At the r2SCAN meta-GGA level, HfTiMn2Al2 (space group Imm2) shows a theoretical band gap E_g of 0.00 eV.